{"formula": "c-diindium trioxide", "case": "magnesium–molybdenum complex (Mg_In–Mo_In), q = +1, S = 1/2, 6-fold and 6-fold coordinated In sites with mean O–In distances of 2.18 and 2.19 Å, approximate C1 symmetry", "xc": "PBEsol on HSE06 geometries", "sum of In atomic spin populations [electrons]": 0.09, "sum of Mg atomic spin populations [electrons]": 0.00, "sum of Mo atomic spin populations [electrons]": 0.65, "sum of O atomic spin populations [electrons]": 0.26}